{"formula": "GaN", "sg": "P63mc", "case": "cleavage through a sheet of interstitial H in the (10-10) plane, wurtzite structure, 6.04 H per nm² or 1 per primitive cell of the plane, neutral cell, cut between atomic planes 1.84 Å apart, with Ga and N outermost on both sides", "xc": "r²SCAN+rVV10 on r²SCAN geometries", "remark": "not checked against measurements; the guests shear the closed cell, which makes the changes in the works too low", "change in the relaxed work of separation per H atom (its segregation energy from the crystal to the new surface, negative if it embrittles) [eV]": -3.00, "relative change in the relaxed work of separation (from the pure crystal's) [%]": -70.4, "relaxed work of separation (both faces together) [J/m²]": 1.222}
{"formula": "GaAs", "sg": "F-43m", "case": "cleavage through a sheet of interstitial H in the (110) plane, 4.4 H per nm² or 1 per primitive cell of the plane, neutral cell, cut between atomic planes 2.00 Å apart, with Ga and As outermost on both sides", "xc": "r²SCAN+rVV10 on r²SCAN geometries", "remark": "not checked against measurements; the guests' form in the crystal is probably only metastable", "change in the relaxed work of separation per H atom (its segregation energy from the crystal to the new surface, negative if it embrittles) [eV]": -1.26, "relative change in the relaxed work of separation (from the pure crystal's) [%]": -52.1, "relaxed work of separation (both faces together) [J/m²]": 0.815}